Simulation summary

| Crystal | Space group | Case | Method | Magnetic moment [μB/atom] |
|---|---|---|---|---|
| tetragonal Rb2MnGeS4 | I-42m | cell parameters taken from Rb2MnSnS4 | r²SCAN | 0.00 |